DFT results

Formula, Symmetry, System, Theory, Remark, Result
CoSi, "P213, #198", "V_Co–Br complex, Br adjacent to 7 Si and 6 Co", r²SCAN, "not checked against measurements; the small cell strains the interstitial, raising its energy", binding energy of interstitial bromine to the vacancy excluding ZPE (positive for attraction) 4.11 eV; vacancy trapping energy of interstitial bromine with zero-point correction (positive when trapping is favorable) 4.13 eV
Al3Ti, "I4/mmm, #139", "V_Al–Br complex, most stable Al vacancy site, Br with 4 Ti and 8 Al neighbors", r²SCAN+rVV10 on rescaled r²SCAN geometries, not checked against measurements, "binding energy of interstitial bromine to the vacancy excluding ZPE (positive for attraction) 5.34 eV; vacancy trap binding energy for the bromine interstitial (attraction positive, r2SCAN ZPVE included) 5.33 eV"
AlOs, "Pm-3m, #221", "V_Os–Br complex, Br adjacent to 8 Al and 6 Os", r²SCAN, "not checked against measurements; the small cell strains the interstitial, raising its energy", binding energy of interstitial bromine to the vacancy excluding ZPE (positive for attraction) 6.12 eV; vacancy trapping energy of interstitial bromine with zero-point correction (positive when trapping is favorable) 6.15 eV
HfN, "Fm-3m, #225", "V_N–Br complex, Br adjacent to 6 Hf and 12 N", RPBE on rescaled r²SCAN geometries, "not checked against measurements; the small cell strains the interstitial, raising its energy", "binding energy of interstitial bromine to the vacancy excluding ZPE (positive for attraction) 5.25 eV; vacancy trap binding energy for the bromine interstitial (attraction positive, r2SCAN ZPVE included) 5.25 eV"